Calculated properties

crystal; system; functional; remark; Arrhenius activation energy E_a,des for desorption of the intact molecule, T = 250 °C [eV]; log10(k_des/s⁻¹) for molecular desorption at 150 °C; log10(k_des/s⁻¹) for molecular desorption at 250 °C; log10(k_des/s⁻¹) for molecular desorption at 350 °C
amorphous SiO2 with 4.1 OH/nm²; "tetrakis(ethylmethylamido)hafnium adsorbed on a full inhibitor layer of trimethoxy(propyl)silane (bound by Si(nPr)(OMe)3 + H* → SiC5H13O2* + CH4O; 2.8 per nm²), less one molecule per cell,, slab cell with a surface area of 1.45 nm²"; transition-state theory on optB88-vdW//r²SCAN+rVV10; "not checked against measurements; crowded by its periodic images; one patch of a glass that a learned potential made; the slab has a lower form; with estimated vibrations"; 1.53; 2.2; 5.7; 8.1